DFT results

B2GP-PLYP-D3(BJ)//ωB97X-D3(BJ) run on gas-phase ion-pair formation e⁻ + Te(vinyl)Cl → Te(vinyl)⁺ + Cl⁻ + e⁻ (remark: not checked against measurements) finished: thermodynamic energy threshold E_thr at 0 K = 7.24 eV
ωB97M-V//ωB97X-D3(BJ) run on electron-attachment-induced fragmentation of vapor-phase InHBr into InH⁻ and neutral Br (remark: not checked against measurements) finished: thermodynamic energy threshold E_thr at 0 K = 1.88 eV
r2SCAN-D4//ωB97X-D3(BJ) run on the gas-phase dissociative ionization e⁻ + SiMe3(SH) → SiMe3⁺ + SH + 2 e⁻ (remark: not checked against measurements) finished: thermodynamic energy threshold E_thr at 0 K = 10.17 eV
r2SCAN-D4//ωB97X-D3(BJ) run on gas-phase dissociative electron attachment e⁻ + PCl2(OEt) → PCl2⁻ + OEt (remark: not checked against measurements; a structure keeps a stray imaginary mode) finished: thermodynamic energy threshold E_thr at 0 K = 2.03 eV
PBE0-D3(BJ)//ωB97X-D3(BJ) run on ion-pair production in the gas phase (e + GaClI₂ → GaI₂⁺ + Cl⁻ + e) (remark: not checked against measurements) finished: thermodynamic energy threshold E_thr at 0 K = 7.82 eV
B2GP-PLYP-D3(BJ)//ωB97X-D3(BJ) run on the gas-phase dissociative electron attachment e⁻ + GaBr3(OMe2) → GaBr2(OMe2)⁻ (as loosely held pieces) + Br (remark: not checked against measurements) finished: thermodynamic energy threshold E_thr at 0 K = 1.21 eV
ωB97M-V//ωB97X-D3(BJ) run on the gas-phase dissociative ionization e⁻ + GaMe3(NCMe) → GaMe3⁺ + MeCN + 2 e⁻, NCMe: acetonitrile (remark: not checked against measurements) finished: thermodynamic energy threshold E_thr at 0 K = 9.00 eV
PBE0-D3(BJ)//ωB97X-D3(BJ) run on gas-phase dissociative electron attachment e⁻ + SiHMe3 → SiHMe2⁻ + CH3 (remark: not checked against measurements) finished: thermodynamic energy threshold E_thr at 0 K = 2.93 eV
B2GP-PLYP-D3(BJ)//ωB97X-D3(BJ) run on O⁻ production by DEA to gas-phase SbO₂(OH) with SbO(OH) as the neutral fragment (remark: not checked against measurements) finished: thermodynamic energy threshold E_thr at 0 K = 0.79 eV
CCSD(T)//ωB97X-D3(BJ) run on electron-attachment-induced fragmentation of vapor-phase ZrCl₄ into ZrCl₃⁻ and neutral Cl (remark: not checked against measurements; a ground state's spin is unsure) finished: thermodynamic energy threshold E_thr at 0 K = 3.43 eV
r2SCAN-D4//ωB97X-D3(BJ) run on gas-phase ion-pair formation e⁻ + n-C3F7OCF=CF2 → n-C3F7⁺ + CF2CFO⁻ + e⁻, parent molecule: perfluoro(propyl vinyl ether) (remark: not checked against measurements) finished: thermodynamic energy threshold E_thr at 0 K = 9.04 eV
ωB97M-V//ωB97X-D3(BJ) run on gas-phase dissociative ionization e⁻ + Hf(NH2)(NMe2)2 → Hf(NH2)(NMe2) + NMe2⁺ + 2 e⁻ (remark: not checked against measurements; a ground state's spin is unsure; the ion is taken intact, though it has a lower isomer) finished: thermodynamic energy threshold E_thr at 0 K = 12.51 eV
ωB97M-V//ωB97X-D3(BJ) run on gas-phase dissociative electron attachment e⁻ + SnMe3(dmp) → SnMe2(dmp)⁻ (rearranged) + CH3, dmp: 3-dimethylaminopropyl (remark: not checked against measurements) finished: thermodynamic energy threshold E_thr at 0 K = 1.42 eV
PBE0-D3(BJ)//ωB97X-D3(BJ) run on the gas-phase dissociative ionization e⁻ + TiCpMe3 → TiCpMe2 + CH3⁺ + 2 e⁻ (remark: not checked against measurements) finished: thermodynamic energy threshold E_thr at 0 K = 12.28 eV
CCSD(T)//ωB97X-D3(BJ) run on Cl⁻ production by DEA to gas-phase IrFCl₃ with IrFCl₂ as the neutral fragment (remark: not checked against measurements) finished: thermodynamic energy threshold E_thr at 0 K = -1.19 eV
r2SCAN-D4//ωB97X-D3(BJ) run on the gas-phase ion-pair formation e⁻ + IrCl2(OH) → IrCl(OH)⁺ + Cl⁻ + e⁻ (remark: not checked against measurements; a ground state's spin is unsure) finished: thermodynamic energy threshold E_thr at 0 K = 8.50 eV